{"formula": "BaSrTiMnSe₆", "sg": "No. 156", "xc": "HSE06", "remark": "doubtful: it includes the strain energy of another functional's geometry", "ΔH_mix relative to Ba₂TiMnSe₆ (P3̄m1) and Sr₂TiMnSe₆ (P3̄m1) [meV per atom]": 0.850}